crystal & symmetry & case & theory & remark & transverse Lorentz-force magnetoresistance Δρ/ρ (mean over three axes, B × MFP = 100 T nm) [%] & transverse Lorentz-force magnetoresistance Δρ/ρ (mean over three axes, B × MFP = 1000 T nm) [%] & orbital contribution to the longitudinal magnetoresistance at Bλ = 100 T nm, averaged over x, y and z [%] & orbital contribution to the longitudinal magnetoresistance at Bλ = 1000 T nm, averaged over x, y and z [%] \\
\hline
Au2 Be1 & I4/mmm & r2SCAN-optimized geometry & r2SCAN + Boltzmann transport with a constant mean free path & not checked against measurements & 1.3 & 29 & 0.50 & 8.4 \\
tetragonal BaNi2P4 & - & r2SCAN-optimized geometry & LAK + Boltzmann transport with a constant mean free path & not checked against measurements & 2.5 & 60 & 1.0 & 16 \\
YPb2 & Cmcm & r2SCAN structure, axes c < a < b & LAK + Boltzmann transport with a constant mean free path & not checked against measurements & 2.7 & 58 & 1.4 & 27 \\
La3 Sb5 Zr1 & P63/mcm & r2SCAN-optimized geometry & r2SCAN + Boltzmann transport with a constant mean free path & not checked against measurements; without dispersion, so weakly bound layers or chains may lie too far apart & 4.1 & 55 & 2.6 & 27 \\
Au1 La2 & Pnma & structure optimized with r2SCAN, axes chosen so that c > a > b & LAK + Boltzmann transport with a constant mean free path & not checked against measurements & 2.3 & 53 & 1.3 & 20 \\
Sc1 Sn2 & I41/amd & r2SCAN-optimized geometry & r2SCAN + Boltzmann transport with a constant mean free path & not checked against measurements & 4.4 & 91 & 1.8 & 24 \\
Rh & Fm-3m & r2SCAN-optimized geometry & HSE06 + Boltzmann transport with a constant mean free path & not checked against measurements & 0.73 & 20 & 0.50 & 9.4 \\
B2 Nb3 Ru5 & P4/mbm & r2SCAN-optimized geometry & r2SCAN + Boltzmann transport with a constant mean free path & not checked against measurements & 0.51 & 29 & 0.28 & 13 \\
1T'-TaTe2 & C2/m & r2SCAN structure, axes b < c < a & r2SCAN + spin-orbit coupling + Boltzmann transport with a constant mean free path & not checked against measurements; without dispersion, so weakly bound layers or chains may lie too far apart & 2.8 & 68 & 1.6 & 28 \\
Bi3 Cu1 Zr5 & P63/mcm & r2SCAN-optimized geometry & PBEsol + Boltzmann transport with a constant mean free path & not checked against measurements & 3.2 & 58 & 1.5 & 21 \\
Ag1 Lu1 Sn1 & P-62m & r2SCAN-optimized geometry & HSE06 + Boltzmann transport with a constant mean free path & not checked against measurements & 1.4 & 79 & 0.38 & 12 \\
Cu1 Ge1 Zr1 & Pnma & structure optimized with r2SCAN, axes chosen so that c > a > b & HSE06 + Boltzmann transport with a constant mean free path & not checked against measurements & 1.6 & 45 & 1.0 & 28 \\
orthorhombic CuS & - & r²SCAN geometry, a < b < c setting & LAK + Boltzmann transport with a constant mean free path & not checked against measurements & 0.84 & 29 & 0.59 & 6.5 \\
1T-TiTe2 & - & r2SCAN-optimized geometry & r2SCAN + spin-orbit coupling + Boltzmann transport with a constant mean free path & not checked against measurements; without dispersion, so weakly bound layers or chains may lie too far apart; the lattice has imaginary phonons at 295 K in one or more functionals & 1.6 & 57 & 0.40 & 10 \\
As2 Sc3 & Pnma & structure optimized with r2SCAN, axes chosen so that c > a > b & PBEsol + Boltzmann transport with a constant mean free path & not checked against measurements & 1.7 & 50 & 0.60 & 16 \\
Nb3 S6 Sn1 & P6322 & r2SCAN-optimized geometry & PBEsol + Boltzmann transport with a constant mean free path & not checked against measurements & 0.74 & 35 & 0.027 & 0.29 \\
Heusler MgNi2In & Fm-3m & r2SCAN-optimized geometry & r2SCAN + Boltzmann transport with a constant mean free path & not checked against measurements & 1.3 & 25 & 0.14 & 4.2 \\
Bi2 Hf1 & Pnnm & r²SCAN geometry, c < a < b setting & LAK + Boltzmann transport with a constant mean free path & not checked against measurements; without dispersion, so weakly bound layers or chains may lie too far apart & 5.5 & 120 & 1.4 & 11 \\
H2 Li2 Pd1 & I4/mmm & r2SCAN-optimized geometry & r2SCAN + Boltzmann transport with a constant mean free path & not checked against measurements & 0.93 & 42 & 1.1 & 52 \\
D022 Al3Ta & I4/mmm & r2SCAN structure & r2SCAN + spin-orbit coupling + Boltzmann transport with a constant mean free path & not checked against measurements & 2.6 & 110 & 0.54 & 8.3 \\
Ru1 Si1 Ta1 & Ima2 & r²SCAN geometry, c < a < b setting & r2SCAN + Boltzmann transport with a constant mean free path & not checked against measurements & 2.9 & 98 & 0.89 & 19 \\
Au3 Ge1 Sr1 & P4/nmm & r2SCAN-optimized geometry & LAK + Boltzmann transport with a constant mean free path & not checked against measurements & 2.2 & 53 & 1.1 & 22 \\
ScOsB2 & Pnma & r2SCAN structure, axes b < a < c & r2SCAN + spin-orbit coupling + Boltzmann transport with a constant mean free path & not checked against measurements & 2.0 & 61 & 0.66 & 11 \\
Cu4 La3 O2 P4 & I4/mmm & r2SCAN-optimized geometry & r2SCAN + spin-orbit coupling + Boltzmann transport with a constant mean free path & not checked against measurements & 1.1 & 45 & 0.38 & 6.7 \\
La3 N6 Nb2 & I4/mmm & r2SCAN-optimized geometry & HSE06 + Boltzmann transport with a constant mean free path & not checked against measurements & 0.47 & 29 & 0.22 & 11 \\
CaHgSn & P63mc & r2SCAN structure & r2SCAN + spin-orbit coupling + Boltzmann transport with a constant mean free path & not checked against measurements & 6.2 & 180 & 1.9 & 20 \\
Na1 S2 Sn1 & R-3m & r2SCAN-optimized geometry & PBEsol + Boltzmann transport with a constant mean free path & not checked against measurements; the lattice has imaginary phonons at 295 K in one or more functionals & 0.29 & 18 & 0.22 & 11 \\
As1 Ti1 Zr1 & I4/mmm & r2SCAN-optimized geometry & r2SCAN + Boltzmann transport with a constant mean free path & not checked against measurements & 3.4 & 73 & 1.6 & 27 \\
Al1 Hf3 N1 & Cmcm & geometry optimized at the r²SCAN level, axis convention a < c < b & LAK + Boltzmann transport with a constant mean free path & not checked against measurements & 2.0 & 56 & 0.77 & 17 \\
Ag5 O6 Pb2 & P-31m & r2SCAN-optimized geometry & HSE06 + Boltzmann transport with a constant mean free path & not checked against measurements & 0.14 & 10 & 0.008 & 0.37 \\
Ca5 Ge3 & I4/mcm & r2SCAN-optimized geometry & LAK + Boltzmann transport with a constant mean free path & not checked against measurements; the structure isn't fully relaxed; its Fermi surface is small, so slight doping could change this greatly & 2.4 & 120 & 0.49 & 5.9 \\
Ti5CuSb3 & P63/mcm & r2SCAN structure & LAK + Boltzmann transport with a constant mean free path & not checked against measurements & 3.3 & 67 & 1.3 & 20 \\